Calculated properties

tetragonal PdTeI [P42/mmc, #131], bromine on the tellurium site (Br_Te), 1-in-8 replacement | r2SCAN meta-GGA | substitution energy 0.09 eV